DFT results

crystal  symmetry  system  theory  remark  result
Ga2BiSb  I-42d  -  r2SCAN+rVV10  without scattering by electrons  aa component of the lattice thermal conductivity tensor at 300 K (BTE with r2SCAN force constants) 14.23 W/mK; κ_ph(300 K) parallel to b from the Peierls–Boltzmann equation at the r²SCAN level 14.23 W/mK; c-axis lattice thermal conductivity at 300 K from the Boltzmann transport equation with r2SCAN 12.26 W/mK; Tr(κ_L)/3 of the isotopically pure material at 300 K (BTE, r2SCAN functional) 13.71 W/mK; κ_L along the highest-κ direction at 300 K (r2SCAN, BTE) 14.23 W/mK
CsNa2AsO4  I-42m, tetragonal  -  r2SCAN+rVV10  -  compression modulus 49 GPa
Nd3ZnO  Cmcm, orthorhombic  -  r²SCAN  -  minimum over directions of the r2SCAN phonon-limited resistivity ρ at 300 K 83.73 μΩ-cm
calcium indate  Pnma, orthorhombic  temperature: 300  r²SCAN  -  κ_L along the highest-κ direction at 300 K (r2SCAN, BTE) 5.68 W/mK; Tr(κ_L)/3 of the isotopically pure material at 300 K (BTE, r2SCAN functional) 3.48 W/mK; 4-phonon to total scattering rate ratio for heat-carrying modes (phonon BTE, r2SCAN, 300 K) 19.1 %; phonon mean free path at 50% cumulative lattice thermal conductivity at 300 K (BTE, r2SCAN) 13.6 nm; aa component of the lattice thermal conductivity tensor at 300 K (BTE with r2SCAN force constants) 2.27 W/mK; κ_ph(300 K) parallel to b from the Peierls–Boltzmann equation at the r²SCAN level 5.68 W/mK